Simulation summary

At the HSE06 level, Ta₂Mn (I4/mmm) shows a DOS within ~0.4 eV of E_F of 0.303 states/eV per atom.
At the PBEsol level, the (100) facet of Cu₃InSe₄ (I4̄2m) (d_slab = 8.4 Å) shows a workfunction of 5.0 eV.
According to r²SCAN+rVV10, LaNiGe₂ (Pnma) has an E_f of -0.8 eV/atom.
According to HSE06, the (112̄0) facet of calcium metagermanate (R3̄) (d_slab = 7.7 Å) has an IP of 7.0 eV.